Computed values

DFT (r2SCAN) run on cesium niobium technetium oxide Cs2Nb3TcO12 in R3m, rhombohedral, without spin polarization finished: mass density = 4.80 g/cm3, cohesive energy per atom = 5.87 eV/atom